{"compound": "La2SO6 (001) surface", "space_group": "C2/c, monoclinic", "system": "thickness t = 4.0 Å", "method": "GGA-PBE", "remark": "doubtful: it includes the strain energy of another functional's geometry", "surface energy [J/m²]": 0.8}